The etch step (*Si)3Si• + Br2(g) → (*Si)3SiBr + Br(g) (the dangling bond taking Br from Br2) on mono-F-terminated Si(111), one F per top-layer Si (periodic surface cell, 1.15 nm² in area) was studied in HSE06-D3(BJ)//r2SCAN+rVV10 with a ωB97M-V cluster correction (remark: not checked against measurements; without the halogen atom's spin-orbit coupling), where its adsorption energy of the unreacted molecule (negative = exothermic) equals -0.44 eV, its energy of reaction between the separated reactants and the separated products equals -1.63 eV and its ΔE_rxn (separated reactants → adsorbed products, before desorption) equals -1.70 eV.

Within HSE06-D3(BJ)//r2SCAN+rVV10, the etch step (*O)3Si(CH3) + H2O(g) → (*O)2Si(CH3)(OH) + *OH (H2O breaking the Si-O back bond) on a-SiO₂ (4.1 Si-CH₃/nm²) (Si site with initial Si-O bond lengths of 1.61, 1.64 and 1.66 Å and Si-C of 1.84 Å, cleavage of the 1.66 Å bond, 1.45 nm² surface cell) (remark: not checked against measurements; one patch of a glass that a learned potential made; one site of one small amorphous model) is found to have an adsorption energy of the pre-reaction complex (negative if exothermic) of -0.40 eV and a ΔEr for the best of the sites examined (separated reactants to product) of -1.37 eV.

The reaction SiH3CH3(g) + H* → SiH2CH3* + H2(g) (exchange with a surface group; the two bonds swap partners) at a surface Ge atom next to Ge on Si(001)-(2×1):H (simulation box cross-sectional area: 2.36 nm2) was studied in HSE06-D3(BJ)//r2SCAN+rVV10 (remark: not checked against measurements), where its energy of adsorption of the unreacted species (exothermic taken as negative) equals -0.35 eV, its net energy change from isolated reactants to isolated products equals -0.42 eV, its energy of the adsorbed products relative to the separated reactants, prior to desorption equals -0.46 eV and its desorption energy of the gaseous byproduct equals 0.04 eV.